Calculated properties

At the rev-vdW-DF2 level, the cyclo[CCCH$_{2}$CH$_{2}$CCHCH$_{2}$CH] surface species on ruthenium (0001) shows a shortest C-Ru distance (adsorbate C, surface Ru) of 2.05 angstrom and a longest C-C bond length in the adsorbate of 1.55 angstrom.